Simulation summary

monoclinic CuBi₃O₆ (copper bismuth oxide) (space group P2/m, monoclinic) | MACE-MPA-0+D3(BJ) (machine-learned potential) | formation energy -1.26 eV/atom
trigonal Ba₃MnSb₂O₆ (space group P-3m1, trigonal), (10-10)-oriented surface, 5.0-Å-thick slab | DFT-HSE06 (remark: doubtful: it includes the strain energy of another functional's geometry) | surface energy 0.65 J/m2
Fe2Pt2Cu5Ni (space group Pm) | DFT-PBEsol | mean distance from Ni to its 12 nearest neighbours 2.549 Å | mean distance from Cu to its 12 nearest neighbours 2.577 Å
NbSe2IBr (space group P-1), sheet, 4 layers | DFT (LDA) | calculated smallest direct gap 0.909 eV
VNiGa (space group P63/mmc), neutral Ga vacancy, 36-atom cell, from the pure elements | DFT-r2SCAN | formation energy 1.28 eV
Y6CSe5 (space group C2/m), (010) surface, 5.9 Å film | DFT (LDA) (remark: doubtful: it includes the strain energy of another functional's geometry) | surface energy 1.06 J/m2
tetragonal Ir-Ni compound IrNi₂ (space group I4/mmm, tetragonal), (0 0 1)-oriented surface, 10.3-Å-thick slab | DFT-r2SCAN | surface energy 2.36 J/m2
monoclinic HgZn₂CdS₄ (mercury zinc cadmium sulfide) (space group Pm, monoclinic) | Stillinger-Weber (force field) | shear modulus (Hill average) 33.07 GPa | Young's modulus (Hill average) 87.57 GPa | highest zone-centre vibration of the computed cell 448.8 cm⁻¹ | energy of mixing from HgZn3S4 and HgCd3S4 in the Amm2 structure 15.05 meV/atom | Poisson's ratio (Hill average) 0.324 | longitudinal speed of sound in a polycrystal 4.880 km/s